Calculated properties

compound  symmetry  system  method  remark  result
Lu₂Si₄CN₆(010) surface  P2₁/c, no. 14  -  DFT (r2SCAN)  -  ionization potential 3.94 eV
Cu₂₄Al₇Te(211) surface  Pm-3m, no. 221  -  DFT (r2SCAN)  -  surface energy 1.41 J/m²
TaNi₂Te₂  Pnma, no. 62  -  r2SCAN+rVV10  -  density 9.30 g/cm³; energy above competing phases 3 meV/atom; cohesive energy 5.02 eV/atom; states at Fermi level 0.47 per eV per atom
Ni₃ZnAlSi₅  P3m1, no. 156  -  DFT (r2SCAN)  -  volume 14.1 Å³ per atom
YAgPoO  P4/nmm, no. 129  -  DFT (r2SCAN)  -  net magnetic moment 0.00 μB per atom
ordered CdSn₀.₅Ge₀.₅N₂(010) surface  Pc, no. 7  -  r2SCAN+rVV10  -  surface energy 1.62 J/m²
NaPO₃NH₃  R-3, no. 148  -  r2SCAN+rVV10  -  calculated band gap 5.26 eV
Ti₂Ni₄Pd₅Zn  P4/mmm, no. 123  neutral missing Ti atom, Ti-rich  DFT (r2SCAN)  -  formation energy 3.74 eV
VOs  Pm-3m  (211) surface  DFT (r2SCAN)  -  work function 4.15 eV
TiV₉O₁₀  C2/c, no. 15  -  r2SCAN+U  -  shear modulus 89 GPa; Young's modulus 229 GPa
FeRu2Al3  Cmmm  no spin  DFT (r2SCAN)  -  shear modulus 111 GPa; Young's modulus 284 GPa
PdHf₈As₄Te₈(0001) surface  R-3m, no. 166  slab: large  DFT (r2SCAN)  -  adsorption energy of F by r2SCAN 0.82 eV
Cu₂O(170) surface  Cccm, no. 66  -  r2SCAN+U+rVV10  may be polar  surface energy 1.08 J/m²
GaSbO3  Pnma  -  HSE06+D3  -  calculated band gap 3.46 eV
Ni8GaAl  R-3m  -  DFT (r2SCAN)  -  cohesive energy 4.62 eV/atom; states at Fermi level 0.835 per eV per atom
Li₂PbZn₃O₆(10-10) surface  P31m, no. 157  -  r2SCAN+rVV10  -  semilocal ionisation energy 6.25 eV; semilocal electron affinity 5.31 eV
Sr₄O₃F₂  R-3m, no. 166  -  DFT (r2SCAN)  -  shear modulus 46 GPa; Young's modulus 116 GPa
MnAl₂  C2/c, no. 15  -  DFT (r2SCAN)  -  shear modulus 73 GPa; Young's modulus 174 GPa
Se₁₆O₃₁  P1, no. 1  gap: HSE06, wavelength: 589, thickness: 500  r2SCAN+rVV10 with independent particles and HSE06's gap, where absorption reaches 1 per μm  -  photon energy at which absorption reaches 1 per μm 1.90 eV
NbNi₄IrCuTe₂(100) surface  C2/m, no. 12  -  DFT (r2SCAN)  on (100), next to Ni  barrier to splitting adsorbed H2O in r2SCAN 1.77 eV; barrier to splitting gaseous H2O in r2SCAN 1.37 eV; energy of H2O's fragments side by side in r2SCAN 0.70 eV; transition-state energy for splitting H2O in r2SCAN 1.37 eV
Sc₉Ti₃N₁₃  R3, no. 146  -  DFT (r2SCAN)  -  formation energy -2.01 eV per atom
Y2ScS4  I4/mmm  -  DFT (r2SCAN)  -  net magnetic moment 0.00 μB per atom
CaFe2O4-type SrIn₂O₄  -  -  hybrid DFT (HSE06)  -  net magnetic moment 0.00 μB per atom
TiMo₃C₄  R3m, no. 160  -  DFT (r2SCAN)  -  formation energy -0.37 eV per atom